| Formula | Symmetry | Functional | Result |
|---|---|---|---|
| trigonal CdInIO6 | P-31c, trigonal | r2SCAN shifted to the HSE06 gap | n∞ 1.93; electronic dielectric constant 3.74; real part of the complex refractive index at 589 nm 1.98; Δn(λ → ∞) 0.049; birefringence value (Δn) at λ = 589 nm 0.045; Abbe value 28 |
| cubic Ba2CrSbO6 | Fm-3m, cubic | r2SCAN+U shifted to the HSE06 gap | n∞ 2.04; electronic dielectric constant 4.18; real part of the complex refractive index at 589 nm 2.09; Abbe value 33; direct absorption edge (α = 1 μm⁻¹) 4.23 eV; calculated excess of the optical onset over the energy gap 1.30 eV |
| monoclinic (Br5)(AsF6) | C2/c, monoclinic | r2SCAN+rVV10 shifted to the HSE06 gap | n∞ 1.80; electronic dielectric constant 3.23; real part of the complex refractive index at 589 nm 1.90; Δn(λ → ∞) 0.553; birefringence value (Δn) at λ = 589 nm 0.697; direct absorption edge (α = 1 μm⁻¹) 3.00 eV |
| orthorhombic ordered SnSe0.25S0.75 | Pmn2_1, orthorhombic | r2SCAN+rVV10 shifted to the HSE06 gap | n∞ 3.54; electronic dielectric constant 12.6; real part of the complex refractive index at 589 nm 4.55; Δn(λ → ∞) 0.528; birefringence value (Δn) at λ = 589 nm 1.411; direct absorption edge (α = 1 μm⁻¹) 0.94 eV |